Calculated properties

[r²SCAN] Re2W3B4C3 in P3m1, #156, substrate: TiN(111): strain ε at the optimal simple lattice match with TiN(111) = 2.9 %, strain ε of the best symmetry-retaining coincidence lattice with TiN(111) = 2.9 %, epitaxial strain on TiN(111) (best simple symmetry-preserving lattice match) = 2.9 %, area of the smallest interface cell matching the TiN(111) substrate to within 2% = 93 Å², strain energy on TiN(111) = 45.1 meV per atom
[r²SCAN] chromium molybdenum nitride Cr3Mo3N5 in Cm, #8, substrate: TiN(111): strain ε at the optimal simple lattice match with TiN(111) = 5.8 %, area of the smallest interface cell matching the TiN(111) substrate to within 2% = 93 Å²